First-principles data

1. PdTe$_{2}$ (palladium ditelluride) in R$\bar{3}$m: r2SCAN meta-GGA density 7.64 g/cm³, energy above competing phases 21 meV/atom, cohesive energy 3.19 eV/atom, states at Fermi level 0.42 per eV per atom [measured: PdTe2 (Cd(OH)2 (C6) type, P-3m1): density 8.33 g/cm³ (single crystal, pycnometry)]
2. MnCo$_{2}$Al$_{3}$ in P$\bar{3}$m1: r2SCAN meta-GGA density 5.72 g/cm³, cohesive energy 4.31 eV/atom, states at Fermi level 0.343 per eV per atom